Simulation summary

hydroxylated α-Al2O3(0001), with 15.3 bridging OH per nm², reaction O-H* + Al(iBu)3 → O-Al(iBu)2* + isobutane (first ligand exchange), in-plane supercell area of 1.37 nm² | transition-state theory on r2SCAN+rVV10 (remark: this method missed its lab check on barriers) | log10 surface reaction rate constant (s⁻¹, from the adsorbed state, 100 °C) 3.3 | log10 surface reaction rate constant (s⁻¹, from the adsorbed state, 200 °C) 5.3 | log10 surface reaction rate constant (s⁻¹, from the adsorbed state, 300 °C) 6.7 | log10 surface reaction rate constant (s⁻¹, from the adsorbed state, 400 °C) 7.6